Computed values

Within DD-r2SCAN, Zr incorporated on the Al sublattice (ZrAl) in α-Al₂O₃ (net spin 1 μB at charge 0 and 2 μB at charge -1) (remark: such values missed their lab check) is found to have a Franck–Condon energy EFC in final charge state 0, from the ground-state geometry of initial charge state -1 of 1.19 eV, a Huang–Rhys factor S for relaxation in charge state 0 from the geometry of charge state -1 of 15, an energy of the effective phonon mode at charge 0, 1D configuration coordinate for the 0/-1 transition of 67 meV, a Franck–Condon energy EFC in final charge state -1, from the ground-state geometry of initial charge state 0 of 1.20 eV, a Huang–Rhys factor S for relaxation in charge state -1 from the geometry of charge state 0 of 16 and an energy of the effective phonon mode at charge -1, 1D configuration coordinate for the 0/-1 transition of 65 meV. Within HSE, an interstitial B atom (Bᵢ) in α-quartz SiO₂ [P3₂21] (net spin 0 μB at charge +3 and 1 μB at charge +2) (remark: one charge is never the lowest (negative U); an unsure charge correction; from an extrapolated curve; such values missed their lab check) is found to have a Franck–Condon energy EFC in final charge state +2, from the ground-state geometry of initial charge state +3 of 3.23 eV.